Computed values

| crystal | symmetry | theory | remark | total magnetic moment per atom [μB/atom] |
|---|---|---|---|---|
| cubic Li2CuSb | F-43m | r2SCAN+rVV10 | - | 0.00 |
| orthorhombic BaPd2In | Pnma | LDA | - | 0.00 |
| cubic Pd5Se8 | F-43m | r2SCAN | - | 0.00 |
| tetragonal Ba4Hf3O10 | I4/mmm | HSE06 | - | 0.00 |
| cubic Co3InC | Pm-3m | r2SCAN | - | 0.60 |
| Mn5Ti(PO4)6 | P1 | r2SCAN+U | the magnetic order is undecided | 0.36 |
| orthorhombic ScInTe3 | Cmc21 | r2SCAN | - | 0.00 |
| orthorhombic calcium plumbate (Ca2PbO4) | Pbam | r2SCAN | - | 0.00 |